Calculated properties

[transition-state theory on rev-vdW-DF2//r2SCAN+rVV10] amorphous SiO2 with 4.1 OH per nm², etch step (*O)3Si(OH) + HF(g) + H2O(g) → (*O)2SiF(OH) + *OH + H2O(g) (HF breaking the Si-O back bond, with H2O as the proton's relay), at a site where one Si atom starts bonded to O at 1.59, O at 1.61, O at 1.64, O at 1.65 Å, 1.45 nm² cell (remark: r2SCAN+rVV10 missed its lab check on barriers; one patch of a glass that a learned potential made; one site of one small amorphous model; the surface is metastable, as it has a lower form): lg(k/s⁻¹) at 25 °C, reactant already adsorbed = -6.2, lg(k/s⁻¹) at 250 °C, reactant already adsorbed = 1.2, lg(k/s⁻¹) at 600 °C, reactant already adsorbed = 5.1
[HSE06] tetragonal (P42/nmc) ZrO2 with Mn on 3.12% of the cation sites and compensating vacancies on 1.56% of the O sites, stress-free, one quasi-random Zr31MnO63 cell (remark: the same calculation in r2SCAN+rVV10 missed its lab check): mean static k value at fixed strain = 51.7, lowest principal low-frequency permittivity at constant strain, electronic plus ionic = 19.3, intermediate principal clamped static permittivity ε^S = 67.4, largest principal static dielectric constant at fixed strain = 68.2
[r2SCAN] amorphous mixed oxide of indium, gallium and zinc in the atomic proportions 2:2:1, O atom (bonded to 3 In and 1 Ga; 3.96 Å from the defect) at interstitial H (charge +1; as a hydroxyl; nearest metals In at 2.3 Å, In at 2.6 Å, In at 2.7 Å, In at 2.7 Å and Ga at 3.0 Å) (remark: such values missed their lab check; a learned potential made the glass; includes a lasting rearrangement of the glass): ¹⁷O quadrupole coupling constant (C_Q) = 2.40 MHz, EFG tensor asymmetry = 0.53
[rev-vdW-DF2] individual Ir atom on a free-standing 1H-TaS2 membrane with a single-atom Ta vacancy, where it lands: net Bader charge of Ir = 0.17 e, Hirshfeld moment on Ir = 0.00 Bohr magnetons, total magnetic moment = 0 Bohr magnetons, minimum Ir–S distance = 2.27 Å, minimum Ir–Ta distance = 2.89 Å
[RPBE//rev-vdW-DF2] CH2CC/RhSi(011) (MnP-type, Si-terminated, axes b < a < c) (remark: the same calculation in rev-vdW-DF2 missed its lab check): energy of formation from CH4(g) and H2(g) = 5.65 eV
[r2SCAN] amorphous mixed oxide of indium, gallium and zinc in the atomic proportions 4:1:1, O atom (bonded to 2 In and 1 Zn; 2.73 Å from the defect) at an O vacancy holding one H (charge +1; as H on metal; the missing O was bonded to 3 In and 1 Zn; nearest metals In at 2.0 Å, In at 2.2 Å, Zn at 2.3 Å, In at 2.4 Å and Zn at 3.2 Å) (remark: such values missed their lab check; a learned potential made the glass): ¹⁷O quadrupole coupling constant (C_Q) = 5.20 MHz, EFG tensor asymmetry = 0.46
[HISS] interstitial O in amorphous In-Ga-Zn oxide (In:Ga:Zn = 1:4:1), at a site where it rests at charge 0 as a peroxide ion, with O bonded to Ga at 1.91 Å, Zn at 1.94 Å, and O bonded to Ga at 1.86 Å, In at 2.26 Å (remark: a learned potential made the glass; not checked against measurements, and a related check on crystals missed; one site in one model; includes a lasting rearrangement of the glass): E_c − ε(0/−2) = 1.69 eV, ε(0/−2) − E_v = 2.25 eV
[r2SCAN ΔSCF] amorphous In-Ga-Zn oxide (In:Ga:Zn = 1:1:4), O atom (neighbours Zn at 1.88 Å (which has 4 O), Zn at 1.92 Å (4 O), In at 2.27 Å (6 O), Zn at 2.47 Å (4 O); 2.57 Å from the defect) at an O vacancy holding one H (charge -1; as H on metal; the missing O was bonded to 4 Zn; nearest metals Zn at 1.1 Å, Zn at 1.6 Å, Zn at 2.2 Å, Zn at 3.2 Å and Zn at 3.3 Å) (remark: not checked against measurements; a learned potential made the glass; metals trap two of the electrons, and in HSE06 such forms are almost never as stable as charge +1; includes a lasting rearrangement of the glass; without the cell's charged background, about 0.2 eV higher per unit of positive charge): core-electron binding energy shift ΔCEBE of O 1s from the O mean in the defect-free film = -0.84 eV
[transition-state theory on r2SCAN+rVV10] bare Ru(0001) slab, TiCl4 adsorbed, 1.01 nm² cell: Arrhenius parameter E_a of molecular desorption at 250 °C = 3.43 eV, log10 of the prefactor of molecular desorption in s⁻¹ at 250 °C = 17.2, log10 of the molecular desorption rate constant in s⁻¹ at 150 °C = -23.6, log10 of the molecular desorption rate constant in s⁻¹ at 250 °C = -15.8, log10 of the molecular desorption rate constant in s⁻¹ at 350 °C = -10.5, log10 of the molecular desorption rate constant in s⁻¹ at 450 °C = -6.7
[r2SCAN] Lu2AlSi2 [Immm, #71], r2SCAN structure, axes a < b < c: a-axis ρ₀λ figure of merit in the constant-mean-free-path approximation = 17.3 ×10⁻¹⁶ Ω m², b-axis ρ₀λ figure of merit in the constant-mean-free-path approximation = 9.51 ×10⁻¹⁶ Ω m², ρ₀λ product along c (constant mean free path approximation) = 25.7 ×10⁻¹⁶ Ω m², resistivity × mean free path (constant MFP, based on direction-averaged conductivity) = 14.9 ×10⁻¹⁶ Ω m²
[r2SCAN] InGaZnO4 in a low-density amorphous state at 5.24 g/cm³, O atom (bonded to 2 In and 2 Zn; to 2 In and 1 Zn without the defect; 3.39 Å from the defect) at interstitial H (charge -1; as a hydroxyl; nearest metals In at 2.6 Å, In at 2.6 Å, Ga at 2.7 Å, Ga at 2.8 Å and In at 2.8 Å) (remark: such values missed their lab check; a learned potential made the glass; metals trap two of the electrons, and in HSE06 such forms are almost never as stable as charge +1): ¹⁷O quadrupole coupling constant (C_Q) = 4.57 MHz, EFG tensor asymmetry = 0.48
[RPBE on r2SCAN geometries] TiB2 [P6/mmm, #191], molybdenum impurity atoms dissolved, rich limits set by the pure elements or spontaneous vacancies, ignoring other compounds (remark: the same calculation in r2SCAN missed its lab check; may not be converged with the cell's size; this route is in doubt): Ti-rich equilibrium activation enthalpy of diffusion via V_Ti, with its most stable site as the zero of energy = 11.42 eV, equilibrium activation energy Q for diffusion via Ti vacancies in the B-rich limit, measured from its lowest-energy site = 8.32 eV
[r2SCAN] amorphous In-Ga-Zn oxide (In:Ga:Zn = 5:1:3), Ga atom (bonded to 4 O; 2.53 Å from the defect) at interstitial H (charge -1; as H on metal; nearest metals In at 1.8 Å, Zn at 1.9 Å, In at 2.3 Å, Ga at 2.5 Å and Zn at 3.4 Å) (remark: such values missed their lab check; a learned potential made the glass; usually not the lowest form at this charge): NQCC C_Q for Ga-71 = 12.1 MHz, EFG tensor asymmetry = 0.50
[r2SCAN] GaN [P63mc], wurtzite structure, in tension along [10-11], other stresses relaxed (remark: on a coarse k-mesh that may miss the band edges): energy gap E_g at the strain of maximum r2SCAN stress = 0.87 eV
[DD-PBE0 on HSE06 geometries] wurtzite AlN, point defect N_i, charge 0, spin 1/2, about Cs symmetry, nucleus: Al with 4 N at 1.84 to 1.87 Å, 1.84 Å from the atom with the most spin (remark: the isotropic part lacks core polarization): isotropic hyperfine parameter a for ²⁷Al = -21.8 MHz, ²⁷Al anisotropic hyperfine constant b (A∥ = a + 2b) = -0.68 MHz
[RPBE//rev-vdW-DF2] reaction step Ta(NH3)F4(ad) → Ta(NH2)(HF)F3(ad) over ε-TaN(10-11) with nitrogen termination (remark: this method puts whole depositions too far uphill): reaction energy relative to isolated adsorbed species, without coadsorbate interactions = 0.92 eV
[r2SCAN on HSE06 geometries] c-Si, point defect Y_i, charge 0, spin 3/2, about Td symmetry, nucleus: Si with 4 Si at 2.30 to 2.50 Å and 1 Y at 2.57 Å, 2.57 Å from the atom with the most spin, mean of 4 alike (remark: the ground state is unsure; probably depends on the cell's size; the isotropic part lacks core polarization): isotropic hyperfine constant a(²⁹Si) = -21.8 MHz, b(²⁹Si) (A∥ = a + 2b) = -1.31 MHz
[HISS] single O2 molecule in an interstitial position in amorphous 1:5 Ga-Zn oxide (remark: a learned potential made the glass; not checked against measurements, and a related check on crystals missed): std. dev. of the (0/-2) CTL over sites bordering voids = 0.20 eV, std. dev. of the (0/-1) CTL over sites bordering voids = 0.22 eV, std. dev. of the (-1/-2) CTL over sites bordering voids = 0.27 eV
[RPBE on rescaled r2SCAN geometries] CuAl2 [I4/mcm], free-standing 0.96 nm diameter [001] nanowire, 24 atoms per repeat, as Al16Cu8, 300 K, current along the wire (remark: not checked against measurements; partly reconstructed from the ideal cut; very sensitive to the Fermi level): Sharvin conductance at a Fermi-level offset of -0.2 eV = 4.16 G₀, Sharvin conductance at a Fermi-level offset of -0.1 eV = 5.25 G₀, Sharvin conductance at a Fermi-level offset of +0.1 eV = 2.03 G₀, Sharvin conductance at a Fermi-level offset of +0.2 eV = 2.81 G₀
[rev-vdW-DF2] the reaction cyclo[CCCHCHCCCHCH]* → CHCHCCCHCHCC* on Al/Ir-terminated IrAl(110) (remark: not checked against measurements): reaction energy relative to isolated adsorbed species, without coadsorbate interactions = 0.17 eV
[RPBE ΔSCF on r2SCAN+rVV10 geometries] clean RuAl(110) surface, Al atom (in C2H6Al; bonded to 2 C, and to 2 Ru of the surface) of reacted AlHMe2 (split into C2H6Al (on Ru) and H (on Ru)), coverage 1.00 per nm² (remark: its lab check passed, but had no case like this; other products may be lower): Al 2p3/2 CLS relative to the substrate component = 0.97 eV
[ωB97M-V//ωB97X-D3(BJ)] gas-phase reaction Mo(cyclo[CH2CHCHCHCHCHCH])(CO)2 + SiH3NHSiH3 → MoH(cyclo[CH2CHCHCHCHCHCH])(N(SiH3)2)(CO)2, second reactant: a molecular model of an imide bridge; surface modeled: silicon nitride (remark: not checked against measurements): enthalpy of the singlet transition state relative to the separated reactants at 298 K = -3.9 kJ/mol
[harmonic transition-state theory on rev-vdW-DF2] MoO(NH3)Cl3(ad) → MoO(NH2)Cl3(ad) + H(ad) on β-Mo2N(001) (Mo/N-terminated) (remark: this method missed its lab check on barriers): log10 of the forward rate coefficient in s⁻¹ at 200 °C = -0.6, log10 of the forward rate coefficient in s⁻¹ at 300 °C = 1.7, log10 of the forward rate coefficient in s⁻¹ at 400 °C = 3.3, 300 °C reverse rate constant per site at unit coverages, log10(k/s⁻¹) = -0.5
[LAK on r2SCAN geometries] silicon (space group Fd-3m) with a substitutional arsenic concentration of 1.5×10²¹ atoms/cm³ (3.12 at.%), periodic array of neutral dopants, at the undoped r2SCAN lattice, no spin-orbit coupling (remark: not checked against measurements): E_F − E_C (rigid-band approximation, undoped host at the same electron concentration) = 0.341 eV, D(E_F) for rigid bands of the pure host at matched electron density = 8.1e+21 per eV per cm³